Calculated properties

Q: What does HSE06-D3(BJ)//r2SCAN+rVV10 give for the etch step (*Ge)(*GeH)2GeH + H2O(g) + NH3(g) → (*Ge)(*GeH)2Ge(OH) + H2(g) + NH3(g) (H2O replacing H, with NH3 as the proton's relay) on Ge(110), with one H on each top Ge atom (1.36 nm² cell) (remark: its k-points omit Γ, so the gap may be too wide)?
A: The vacuum-referenced energy of the slab's lowest unoccupied state after reaction and desorption of any volatile product is -2.84 eV.

Task: estimate the HSE06-D3(BJ)//r2SCAN+rVV10 result for the etch step (*N)2(*NH)SiH + H2O(g) → (*N)2(*NH)Si(OH) + H2(g) (H2O replacing H) on (0001) surface of β-Si₃N₄ terminated by NH₂ (6.0 nm⁻²) and NH (6.0 nm⁻²) (1.50 nm² slab model).
Answer: vacuum-referenced energy of the slab's lowest unoccupied state after reaction and desorption of any volatile product -0.75 eV

Q: What does HSE06-D3(BJ)//r2SCAN+rVV10 give for the reaction O-H* + InMe3 → O-InMe2* + CH4 (first ligand exchange) on Si(100)-(2×1) with one Si–OH and one Si–H on every dimer (same-side OH ordering along the row) (lateral cell size 1.18 nm²) (remark: its k-points omit Γ, so the gap may be too wide)?
A: The E_LUMO − E_vac of the slab after reaction, with any gaseous byproduct removed is -3.02 eV.

Task: estimate the HSE06-D3(BJ)//r2SCAN+rVV10 result for the etch step (*O)3Si(OCH3) + HF(g) → (*O)3SiF + CH3OH(g) (HF replacing OCH3) on hydroxylated α-cristobalite SiO₂(101) (4.9 OH/nm², single silanols) (1.63 nm² slab model).
Answer: vacuum-referenced energy of the slab's lowest unoccupied state after reaction and desorption of any volatile product -1.41 eV